DFT results

When Mo$_{2}$NbTa (F$\bar{4}$3m) is calculated with GGA-PBEsol, the relative energy vs. the P4/mmm polymorph is 68.16 meV per atom, the ν$_{VRH}$ is 0.350, the polycrystalline longitudinal sound velocity is 5.406 km s⁻¹, the shear sound speed (polycrystalline) is 2.599 km s⁻¹ and the elastic Debye temperature θ$_{D}$ is 343.2 K. We ran rVV10 on SnSc4Te7 (P-3m1) and found that its Voigt–Reuss–Hill shear modulus is 17.77 GPa, its aggregate Young's modulus Y (VRH) is 45.03 GPa, its elastic stiffness coefficient c$_{11}$ is 67.53 GPa, its elastic stiffness coefficient c$_{12}$ is 20.18 GPa and its elastic stiffness coefficient c$_{13}$ is 17.57 GPa. We ran HSE on InCu$_{4}$Lu (F$\bar{4}$3m) and found that its lowest zone-centre optic mode frequency (negative when imaginary) is 107.9 cm^-1. When CsSrCO3F (P-6m2) (+0.75% biaxial strain in the (11-20) plane) is calculated with r²SCAN, the static dielectric constant is 7. We ran GGA-PBEsol on SnNi$_{2}$ (P4/nmm) and found that its bulk elastic modulus is 155 GPa. We ran HSE on Ni$_{3}$Fe$_{6}$SiGe$_{2}$ (Imm2) and found that its volume is 12 Å3/atom. When Li$_{4}$Cl$_{3}$Br (Pm$\bar{3}$m) is calculated with MACE-MPA-0+D3(BJ) (machine-learned potential), the E$_{form}$ is -2.0 eV per atom. We ran r²SCAN on GaAl$_{2}$Cd$_{3}$Ir$_{6}$ (Cmmm) and found that its volume is 15 Å3/atom. When BeZn3SeTe3 (R3m) is calculated with GGA-PBEsol, the elastic stiffness coefficient c$_{13}$ is 32.15 GPa, the elastic stiffness coefficient c$_{33}$ is 108.5 GPa, the elastic stiffness coefficient c$_{44}$ is 23.58 GPa, the ν$_{VRH}$ is 0.297, the polycrystalline longitudinal sound velocity is 4.018 km s⁻¹ and the shear sound speed (polycrystalline) is 2.157 km s⁻¹. When Al$_{2}$Ga$_{2}$N$_{3}$As (Pmm2) is calculated with optB88-vdW, the E$_{form}$ is -0.8 eV per atom. We ran PET-OMat-S (machine-learned potential) on RuGe$_{2}$ (Pnnm) (cell parameters taken from PtGe$_{2}$) and found that its lowest zone-centre optic mode frequency (negative when imaginary) is 25.53 cm^-1. We ran GGA-PBEsol on zinc-blende GaSb (F-43m) and found that its lattice thermal conductivity (κ$_{xx}$ + κ$_{yy}$ + κ$_{zz}$)/3 at 300 K is 32.01 W/m·K and its Tr(κ$_{L}$)/3 at 300 K with zero isotopic mass variance is 32.87 W/m·K. In the lab, it shows a thermal conductivity of 0.35 W/(cm K) (cubic, 298 K). When InAl6N7 (R3m) is calculated with r²SCAN, the bulk elastic modulus is 196 GPa. When VSeBr (P2$_{1}$/m) (at 4 GPa) is calculated with PBEsol+DMFT, the calculated band gap is 0.0 eV. When ZnPdLa$_{2}$As$_{2}$O$_{2}$ (P$\bar{4}$m2) (+0.8% (110) biaxial strain) is calculated with HSE, the electronic DOS in a window of about ±0.2 eV centered on the Fermi energy is 0.339 states/eV per atom, the strain energy per atom is 0.948 meV per atom and the ⟨σ$_{∥}$⟩ (tension positive) is 1.025 GPa. When NbTaCSe$_{2}$ (P3m1) is calculated with RPA@r2SCAN, the E$_{form}$ is -0.9 eV per atom.